According to r2SCAN, Au3Pt5 [Pmmm, orthorhombic] has an abs. cross section per particle volume (small sphere in water, 400–700 nm) of 17 μm²/μm³ and an abs. cross section per particle volume (small sphere in water, 700–1350 nm) of 3.0 μm²/μm³.